ωB97M-V//ωB97X-D3(BJ) predicts that GeCl(NH₂)₂⁻ formation by gas-phase elimination of atomic Cl from GeCl₂(NH₂)₂⁻ (remark: not checked against measurements) has a dissociation energy at 0 K of 2.56 eV.
ωB97M-V//ωB97X-D3(BJ) gives the gas-phase dissociation Al(NMe3)⁺ → Al + NMe3⁺ (remark: not checked against measurements) a dissociation energy at 0 K of 3.90 eV.
ωB97M-V//ωB97X-D3(BJ) predicts that the gas-phase dissociation P(OMe)⁻ → P + OCH3⁻ (remark: not checked against measurements) has a dissociation energy at 0 K of 2.55 eV.
ωB97M-V//ωB97X-D3(BJ) predicts that the gas-phase dissociation MnI2⁻ → MnI + I⁻ (remark: not checked against measurements) has a dissociation energy at 0 K of 2.17 eV.
ωB97M-V//ωB97X-D3(BJ) predicts that the gas-phase dissociation SiF2(OiPr)⁺ → SiF2⁺ + OiPr (remark: not checked against measurements) has a dissociation energy at 0 K of 6.05 eV.
ωB97M-V//ωB97X-D3(BJ) gives the gas-phase dissociation GaCl(OMe)⁺ → Ga(OMe) + Cl⁺ (remark: not checked against measurements) a dissociation energy at 0 K of 7.29 eV.
ωB97M-V//ωB97X-D3(BJ) gives gas-phase Cl⁻ elimination from GaCl₂(OH₂)⁻ (a complex of weakly interacting fragments) to form GaCl(OH₂) (remark: not checked against measurements) a dissociation energy at 0 K of 1.68 eV.
ωB97M-V//ωB97X-D3(BJ) gives the gas-phase dissociation SnMe2(NH2)2⁺ → SnMe2(NH2) + NH2⁺ (remark: not checked against measurements) a dissociation energy at 0 K of 6.25 eV.
ωB97M-V//ωB97X-D3(BJ) gives the gas-phase dissociation mmp⁺ (rearranged) → CH3OCH2C(CH3)2 + O⁺ (parent molecule: 1-methoxy-2-methyl-2-propoxyl radical) (remark: not checked against measurements; unsure, as CCSD(T) disagrees) a dissociation energy at 0 K of 12.35 eV.
ωB97M-V//ωB97X-D3(BJ) gives the gas-phase dissociation As(tBu)Cl2⁺ → As(tBu)Cl⁺ + Cl (remark: not checked against measurements) a dissociation energy at 0 K of 2.36 eV.
ωB97M-V//ωB97X-D3(BJ) predicts that the gas-phase dissociation ZnCl(OEt)⁻ → ZnCl + OEt⁻ (remark: not checked against measurements) has a dissociation energy at 0 K of 2.68 eV.
ωB97M-V//ωB97X-D3(BJ) gives the gas-phase dissociation InH(NMe3)⁺ → In(NMe3) + H⁺ (remark: not checked against measurements) a dissociation energy at 0 K of 9.42 eV.
ωB97M-V//ωB97X-D3(BJ) gives the gas-phase dissociation P(tBu)⁺ (rearranged) → P + tBu⁺ (remark: not checked against measurements; unsure, as CCSD(T) disagrees) a dissociation energy at 0 K of 2.07 eV.
ωB97M-V//ωB97X-D3(BJ) gives the gas-phase dissociation Ni(CO)3(NMe3)⁻ (in loosely held pieces) → Ni(CO)3⁻ + NMe3 (remark: not checked against measurements) a dissociation energy at 0 K of 0.18 eV.
ωB97M-V//ωB97X-D3(BJ) predicts that the gas-phase dissociation GaBr3(NHMe2)⁻ → GaBr3⁻ + HNMe2 (remark: not checked against measurements) has a dissociation energy at 0 K of 0.42 eV.
ωB97M-V//ωB97X-D3(BJ) gives the gas-phase dissociation Hf(vinyl)(OMe)3⁺ → Hf(OMe)3 + C2H3⁺ (remark: not checked against measurements) a dissociation energy at 0 K of 4.02 eV.